First-principles data

When NbTl₂O₃F (I4mm, No. 107) (uniaxial ε_[100] = -1.5%, ε_⊥ = 0) is calculated with r2SCAN (remark: doubtful), the m_h* (harmonic average over directions) is 1.667 m_0.
When MoTa₃C₄ (R3̄m, No. 166) is calculated with PET-MAD-S 1.6 (machine-learned potential), the lowest optical-branch frequency at the BZ center (negative for an imaginary mode) is 69.89 cm⁻¹.
When Zr₂Hf₂Se₇Te (Pm, No. 6) (+0.75% [100] uniaxial strain) is calculated with B3PW91, the calculated energy gap is 0.86 eV.
We ran r2SCAN on FeCo9Zn2 (P4/mmm) and found that its net magnetic moment μ is 1.53 μB/atom.
We ran PBEsol on Rb₂Tl₂TeSe (C2/c, No. 15) and found that its density ρ is 5.367 g cm⁻³, its average nearest-neighbour interatomic distance is 3.318 Å, its unit-cell edge length a is 11.16 Å, its b lattice parameter is 15.38 Å, its lattice constant c is 7.938 Å and its angle β between the conventional lattice vectors a and c is 134.4 degrees.
We ran mBEEF on Ir₃SmB (Pm3̄m, No. 221) and found that its optical reflectance for 589 nm light is 48.67 %, its real refractive index (589 nm) is 3.928, its 589 nm extinction coefficient is 2.515, its real refractive index (193 nm) is 1.762 and its 193 nm extinction coefficient is 2.434.
When RbCdCO₃H (P6̄m2, No. 187) is calculated with SevenNet-0+D3(BJ) (machine-learned potential), the E_form is -1.18 eV/atom.
When AlVLa₂O₆ (P4/mmm, No. 123) is calculated with PBEsol, the lowest optical-branch frequency at the BZ center (negative for an imaginary mode) is -115.3 cm⁻¹.
When Ga₄Ti₂Hf (Immm, No. 71) is calculated with SCAN+rVV10, the cell volume per atom is 16.1 Å^3/atom.
When CuAg₉ (Pmmm, No. 47) is calculated with LDA, the calculated energy gap is 0.00 eV.
When Pt₂RhFe₅ (I4/mmm, No. 139) (+1% biaxial strain parallel to (001)) is calculated with r2SCAN, the net magnetic moment μ is 2.06 μB/atom.
When L12 Pd₃Ti (Pm3̄m, No. 221) (+2.4% biaxial strain in (111), no Poisson relaxation) is calculated with LDA (remark: without LO-TO splitting), the highest-frequency Γ mode without LO–TO splitting is 209 cm⁻¹.